- CuGeBi (P3m1): PET-OMat-S (machine-learned potential) bulk modulus 46 GPa
- Pb4SSe2Te (P4/mmm): PET-OMat-S (machine-learned potential) bulk modulus 42 GPa
- Pd2Ca2Si (Immm, No. 71): PET-OMAD-S (machine-learned potential) bulk modulus 73 GPa
- In6AlAs6Sb (R3m): DFT (PBEsol) bulk modulus 55 GPa
- Sn2Zr4CN (P-3m1, No. 164): DFT (PBEsol) bulk modulus 146 GPa
- HgCd2Mg3S6 (P3m1, No. 156): DFT (PBEsol) bulk modulus 59 GPa
- ZnCoB (P4/nmm): PET-OMat-S (machine-learned potential) bulk modulus 160 GPa
- ZrScO (P4/nmm, No. 129): DFT (PBEsol) bulk modulus 137 GPa
- SnSi3CGe3 (Pmm2, No. 25): GFN1-xTB (tight binding) bulk modulus 88 GPa
- Ta2TiCN2 (P-3m1, No. 164): PET-OMAD-S (machine-learned potential) bulk modulus 293 GPa
- PtCuIrNb (Pmmm, No. 47): MACE-MPA-0 (machine-learned potential) bulk modulus 255 GPa
- CoFeCaP2 (I-4m2, No. 119): r2SCAN meta-GGA (remark: doubtful: it relaxed to a cell whose proportions differ from the given one's by over 8%) bulk modulus 91 GPa
- Pd3YMg2 (P4/mmm, No. 123): HSE06 hybrid DFT bulk modulus 91 GPa
- RhBaSi3 (I4mm, No. 107): SevenNet-0 (machine-learned potential) bulk modulus 91 GPa
- Pt3Ir3Nb2 (Fmmm, No. 69): HSE06 hybrid DFT bulk modulus 318 GPa
- Al5TaTi2 (Pmmm, No. 47): PET-OMAD-S (machine-learned potential) bulk modulus 118 GPa